First-principles data

At the optB88-vdW//r²SCAN+rVV10 level, the reaction O-H* + MoCl5 → O-MoCl4* + HCl at a full inhibitor layer of (dimethylamino)trimethylsilane (bound by SiMe3(NMe2) + H* → SiC3H9* + C2H7N; 3.1 per nm²), less one molecule per cell, on hydroxylated monoclinic HfO2(-111), with 2.3 terminal OH and 2.3 bridging OH per nm² (1.31 nm² cell) (remark: not checked against measurements; from a constrained structure, not a true saddle; the reference layer relaxed to a lower form) shows a transition-state energy (relative to the separated reactants) of -0.76 eV, an activation barrier (from the adsorbed state) of 0.45 eV and a shift of the transition-state energy by the inhibitor (inhibited less uninhibited surface, each at its best site) of 0.90 eV.